Simulation summary

PBEsol run on NdHBr2 (P63/mmc, #194) finished: Hubbard-I promotion energy of an f electron into empty conduction states = 6.7 eV
PBEsol run on CuNpTe2 (P21/c, #14) finished: Hubbard-I promotion energy of an f electron into empty conduction states = 2.0 eV
PBEsol run on KTmS2 (R-3m, #166) finished: Hubbard-I promotion energy of an f electron into empty conduction states = 5.9 eV
PBEsol run on PrIr3B2 (P6/mmm, #191) finished: Hubbard-I promotion energy of an f electron into empty conduction states = 2.9 eV